[MACE-MPA-0 (machine-learned potential)] tetragonal Lu4Sb2O [I4/mmm] (remark: doubtful: it relaxed to a cell whose proportions differ from the given one's by over 8%): V/N = 22.5 A^3/atom
[r2SCAN+rVV10] GeBiSbTe4, sheet, -2% biaxial strain in its plane (remark: doubtful): VBM depth below vacuum = 4.71 eV
[PBE] cubic CsMo2N6 (cesium molybdenum nitride) [Fd-3m], at 7.5 gigapascals: near-Fermi-level density of states (DOS, window half-width ≈ 0.4 eV) = 0.941 states/eV per atom
[PET-OMat-S (machine-learned potential)] monoclinic In2Ga3AlP6 (indium gallium aluminum phosphide) [Cm]: θD from the mean sound velocity = 375.4 K
[PBEsol] tetragonal strontium hafnium oxide [P4mm]: direction-averaged optical dielectric constant = 4.418, long-wavelength refractive index n∞ averaged over polarisation directions = 2.102, Δn (ne − no) = -0.002
[optB86b-vdW] SnGeSi2O8 [Cmm2], -2% biaxial strain in the (001) plane: hole effective mass mh* harmonically averaged over directions = 1.335 mₑ
[PBE+U] GdRu2BGe [Cmcm]: V/N = 16.4 A^3/atom
[PBE+D3] rhombohedral antimony(III) sulfide [R-3m]: minimum optical phonon frequency ω_min at the Γ point (imaginary modes negative) = 57.55 cm-1